Relaxed structures from a DFT study of the gas-phase insertion SnCl2 + GeH2 → Sn(GeH2Cl)Cl

They can include metastable forms and fragments. Learned potentials proposed many of the starting structures.

A free molecule (2 Cl, 1 Ge, 2 H and 1 Sn atoms, singlet), relaxed in ωB97X-D3(BJ):
6
pbc="F F F"
Sn -1.366 -1.415 -0.043
Cl -0.06 -2.134 1.803
Cl -1.186 1.212 0.668
Ge 0.457 0.36 -0.688
H 0.424 1.346 -1.874
H 1.729 0.631 0.133

The reactants' complex (2 Cl, 1 Ge, 2 H and 1 Sn atoms, singlet), relaxed in ωB97X-D3(BJ):
6
pbc="F F F"
Sn 0.695 0.558 1.436
Cl 2.28 0.809 -0.289
Cl -0.086 -1.747 0.746
Ge -1.559 -0.385 -0.586
H -0.934 0.934 0.327
H -0.397 -0.17 -1.635
